First-principles data

| crystal | symmetry | case | method | density of states within about 0.4 eV of the Fermi level [states/eV per atom] |
|---|---|---|---|---|
| Au14CuGe | Amm2 | neutral Au vacancy (site 4 of 7), 32-atom cell | DFT (r2SCAN) | 0.314 |